First-principles data

HfCl4 adsorbed on a full inhibitor layer of dichlorodimethylsilane (bound by SiMe2Cl2 + H* → SiC2H6Cl* + HCl; 3.3 per nm²), less one molecule per cell, on OH-terminated amorphous HfO2 (6.7 OH nm⁻²) (1.19 nm² supercell) was studied in ωB97M-V//r2SCAN+rVV10 (remark: not checked against measurements; one patch of a glass that a learned potential made), where its molecular adsorption energy (negative if bound) equals -1.40 eV.

SiH3(NSi2H6) adsorbed on a full inhibitor layer of butanethiol (bound by BuSH → C4H9S* + ½ H2; 5.6 per nm²) on bare TiN(100) (1.78 nm² cell) was studied in r2SCAN+rVV10 (remark: not checked against measurements; the reference layer relaxed to a lower form), where its molecular adsorption energy (negative if bound) equals -0.32 eV.

Tris(dimethylamino)silane adsorbed on a full inhibitor layer of aniline (bound by aniline → C6H6N* + ½ H2; 5.4 per nm²), less one molecule per cell, on clean Cu(111) (1.48 nm² supercell) was studied in rev-vdW-DF2//r2SCAN+rVV10 (remark: not checked against measurements), where its molecular adsorption energy (negative if bound) equals -0.49 eV.

Within optB88-vdW//r2SCAN+rVV10, RuO4 adsorbed on a full inhibitor layer of (dimethylamino)dimethyl(octyl)silane (bound by SiMe2(nOct)(NMe2) + H* → SiC10H23* + C2H7N; 2.8 per nm²), less one molecule per cell, on amorphous SiO2 with 4.1 OH per nm² (1.45 nm² cell) (remark: not checked against measurements; a better pose may have been missed; one patch of a glass that a learned potential made; the reference layer relaxed to a lower form; the slab has a lower form) is found to have a molecular adsorption energy (negative if bound) of -0.57 eV.

Bis(tert-butylimido)bis(dimethylamido)molybdenum adsorbed on a full inhibitor layer of aniline (bound by aniline → C6H6N* + ½ H2; 2.7 per nm²) on clean W(110) (1.48 nm² supercell) was studied in r2SCAN+rVV10 (remark: not checked against measurements), where its molecular adsorption energy (negative if bound) equals -1.08 eV.